a single Co adatom at a close-packed step of Ag(100); r2SCAN+rVV10; distance to the nearest Ag atom (at the step's foot) 2.58 Å; Bader charge (at the step's foot) 0.23 e; magnitude of its Hirshfeld spin moment (at the step's foot) 2.13 μB